C28H28MnN6O12 (No. 2) was studied in r2SCAN+rVV10, where its volume magnetization μ_0M equals 0.084 T.

Within DFT-r2SCAN, RhZn2In (No. 119) is found to have a 11 component of the elastic stiffness tensor in Voigt notation of 176 GPa, a 12 component of the elastic stiffness tensor in Voigt notation of 142 GPa, a 13 component of the elastic stiffness tensor in Voigt notation of 88.8 GPa, a 33 component of the elastic stiffness tensor in Voigt notation of 217 GPa, a 44 component of the elastic stiffness tensor in Voigt notation of 68.8 GPa and a 66 component of the elastic stiffness tensor in Voigt notation of 83.6 GPa.

Y5Ru (P4/mmm) was studied in DFT-r2SCAN, where its mean Bader basin volume V_Bader of Y equals 27.7 Å³ and its mean Bader basin volume V_Bader of Ru equals 33.5 Å³.

Within r2SCAN+rVV10, K3Ce3PaS8 (No. 166) is found to have an energy separation between the spin-up and spin-down valence band maxima of 2.44 eV and an opposite-spin CBM relative to the overall CBM of 0.22 eV.

Li2GaAlSi2O8·2H2O (No. 4) was studied in DFT-r2SCAN, where its mean atoms-in-molecules (AIM) charge on Li equals 0.90 e, its mean atoms-in-molecules (AIM) charge on Ga equals 2.01 e, its mean atoms-in-molecules (AIM) charge on Al equals 2.58 e, its mean atoms-in-molecules (AIM) charge on H equals 0.62 e, its mean atoms-in-molecules (AIM) charge on Si equals 3.33 e and its mean atoms-in-molecules (AIM) charge on O equals -1.55 e.

CaPtAl6 (No. 123) was studied in DFT-r2SCAN, where its electronic density of states N(E_F) with SO coupling equals 0.32 per eV per atom and its cohesive energy E_c including the spin-orbit interaction equals 4.12 eV/atom.

Within DFT-r2SCAN, MoRh6Zn (No. 123) is found to have a modulus of the zinc nuclear quadrupole coupling e²Qq/h of 4.14 MHz and a highest pure quadrupole resonance frequency of zinc of 1.24 MHz.

C5H10ClNO (No. 19) was studied in r2SCAN+rVV10, where its nitrogen 2p occupation number per atom equals 2.9, its centroid of the occupied N 2p PDOS (E_VBM = 0) equals -4.51 eV, its chlorine 3p occupation number per atom equals 5.7 and its centroid of the occupied Cl 3p PDOS (E_VBM = 0) equals -0.24 eV.

Within r2SCAN+rVV10, Rb3NpSe4 (No. 13) is found to have a conduction-band effective mass of 4.70 mₑ.

CaAg2Ga4 (No. 12) was studied in DFT-r2SCAN, where its free-carrier plasma energy without interband screening equals 5.42 eV, its smallest principal Drude plasma energy ħω_p equals 4.72 eV, its lowest plasmon excitation energy equals 12.39 eV, its plasmonic figure of merit −ε′/ε″ at 633 nm equals 0.41, its fraction of incident sunlight absorbed by an opaque specimen equals 30 % and its T_lum (film thickness 10 nm) equals 18 %.

La3RhIn3Si2 (No. 189) was studied in DFT-r2SCAN, where its lanthanum 5d occupation number per atom equals 2.2, its occupied La 5d band center relative to the Fermi level equals -2.37 eV, its lanthanum 4f occupation number per atom equals 0.2, its occupied La 4f band center relative to the Fermi level equals -1.82 eV, its rhodium 4d occupation number per atom equals 8.3 and its occupied Rh 4d band center relative to the Fermi level equals -2.39 eV.

Within DFT-r2SCAN, SrMnIrP2 (No. 119) is found to have a bulk elastic modulus of 76 GPa.

Ba2Ga (No. 139) was studied in r2SCAN+rVV10, where its Drude plasma frequency equals 3.53 eV, its root-mean-square Fermi velocity equals 5.63 ×10⁵ m/s, its ρ·λ equals 22.6 ×10⁻¹⁶ Ω m², its smallest intraband plasma frequency equals 2.32 eV, its ω_p,max equals 4.01 eV and its resistivity scaling figure of merit ρλ for the best axis equals 17.6 ×10⁻¹⁶ Ω m².

La4Ni3Pb4 (No. 146) was studied in DFT-r2SCAN, where its Drude plasma frequency equals 1.63 eV, its root-mean-square Fermi velocity equals 1.92 ×10⁵ m/s, its ρ·λ equals 38.7 ×10⁻¹⁶ Ω m², its smallest intraband plasma frequency equals 1.59 eV, its ω_p,max equals 1.72 eV and its resistivity scaling figure of merit ρλ for the best axis equals 37.1 ×10⁻¹⁶ Ω m².

Mg4Pd15Zn (P4/mmm) was studied in DFT-r2SCAN, where its Drude plasma frequency equals 5.06 eV, its root-mean-square Fermi velocity equals 3.96 ×10⁵ m/s, its ρ·λ equals 9.43 ×10⁻¹⁶ Ω m², its smallest intraband plasma frequency equals 4.76 eV, its ω_p,max equals 5.21 eV and its resistivity scaling figure of merit ρλ for the best axis equals 9.12 ×10⁻¹⁶ Ω m².

Within r2SCAN+rVV10, C8H10BaN2O7 (No. 15) is found to have a shear modulus of 12.9 GPa, a Young's modulus (Y) of 34.2 GPa, a Poisson coefficient of 0.33, a D_calc of 2.40 g/cm3, a K of 31.9 GPa and a universal anisotropy index (5G_V/G_R + K_V/K_R − 6) of 0.73.

Sr3FeSbO7 (No. 107) was studied in DFT-r2SCAN, where its mean Fe spin magnetic moment including the spin polarization it induces equals 4.73 Bohr magnetons.

C10H20I8S4 (No. 2) was studied in r2SCAN with spin–orbit coupling, where its spin splitting ΔE_VB equals 0.00 meV, its valence-band spin-splitting coefficient α equals 0.00 eV Å, its conduction band spin-splitting energy equals 0.00 meV and its conduction-band spin-splitting coefficient α equals 0.00 eV Å.

Within DFT-r2SCAN, MgPtAgIn (No. 216) is found to have an indium 5p occupation number per atom of 2.8 and an occupied In 5p band center relative to the Fermi level of -3.56 eV.

Within r2SCAN+rVV10, Ba2InPbP (No. 11) is found to have a mean Bader basin volume V_Bader of Ba of 31.4 Å³, a mean Bader basin volume V_Bader of In of 32.0 Å³, a mean Bader basin volume V_Bader of Pb of 52.5 Å³ and a mean Bader basin volume V_Bader of P of 37.6 Å³.

Bi2Ir2O7 (Fd-3m) was studied in DFT-r2SCAN, where its Bi 6s PDOS at E_F (states/eV/Bi atom) equals 0.11, its Bi 6p PDOS at E_F (states/eV/Bi atom) equals 0.049, its Ir 5d PDOS at E_F (states/eV/Ir atom) equals 1.01 and its O 2p PDOS at E_F (states/eV/O atom) equals 0.23.

ScZrCu2 (No. 123) was studied in DFT-r2SCAN, where its 11 component of the elastic stiffness tensor in Voigt notation equals 146 GPa, its 12 component of the elastic stiffness tensor in Voigt notation equals 87.6 GPa, its 13 component of the elastic stiffness tensor in Voigt notation equals 86.7 GPa, its 33 component of the elastic stiffness tensor in Voigt notation equals 156 GPa, its 44 component of the elastic stiffness tensor in Voigt notation equals 43.7 GPa and its 66 component of the elastic stiffness tensor in Voigt notation equals 44.7 GPa.

filled skutterudite LaFe4Sb12 was studied in DFT-r2SCAN, where its 11 component of the elastic stiffness tensor in Voigt notation equals 182 GPa, its 12 component of the elastic stiffness tensor in Voigt notation equals 17.5 GPa and its 44 component of the elastic stiffness tensor in Voigt notation equals 52.3 GPa.

Within DFT-r2SCAN, ScFeP (No. 189) is found to have an absorptive part of the interband relative permittivity at 3 eV of 13 and an absorptive part of the interband relative permittivity at 5 eV of 8.6.